Computed values

When Fe₂CoNi₅ (Cmmm) is calculated with r2SCAN, the mean interatomic distance between iron and its 12 nearest neighbouring atoms is 2.486 Å. When the (101) surface of Ca5Mg4Y (P4/mmm) (15.2 Å film) is calculated with HSE12s (remark: doubtful: it includes the strain energy of another functional's geometry), the surface energy γ is 0.66 J m-2. When a neutral Zn self-interstitial (Znᵢ) in SrMg₄AgZn₂ (R-3m) (relative to the pure elements, supercell of 32 atoms) is calculated with HSE06 (remark: doubtful: it includes the strain energy of another functional's geometry), the formation energy is -0.31 eV. We ran HLE17 on RbCuMnTeS (C222₁) (remark: not the ground state) and found that its maximum local spin moment is 4.429 μB. We ran vdW-DF2 on KLaCdF₆ (P-6) and found that its calculated band gap Eg is 5.00 eV. When P substituting for O (P(O)) (site 1 of 2) in Rh2O3(II)-type Fe₂O₃ (Pbcn) (1/24 substitution) is calculated with r2SCAN, the maximum local spin moment is 4.039 μB. We ran r2SCAN+D3(BJ) on CdSnSeTe (R3m) and found that its calculated band gap Eg is 0.22 eV. We ran LDA on a Zr₄NiGe(100) slab (I422) (9.7 Å thick) and found that its DOS within ~0.2 eV of EF is 1.292 states/eV per atom. We ran PBEsol on a neutral Pb self-interstitial (Pbᵢ) in ordered PbS₀.₇₅Se₀.₂₅ (Fmm2) (supercell size: 32 atoms) and found that its maximum change in position of a host atom is 1.117 Å. We ran HSE06 on the (010) surface of TaNbNi2Al4 (Cm) (9.4 Å film) (remark: doubtful: it includes the strain energy of another functional's geometry) and found that its surface energy γ is 1.89 J m-2. When MnTe2S6 (C2/m) is calculated with r2SCAN (remark: doubtful: it includes the strain energy of another functional's geometry), the E_f is -0.19 eV atom⁻¹. We ran SG4 on Al substituting for Ga (Al(Ga)) (16-fold site) in Y₇Ga₃N₂ (P2/m) (1/6 substitution) (remark: doubtful: it includes the strain energy of another functional's geometry) and found that its substitution energy is 0.36 eV.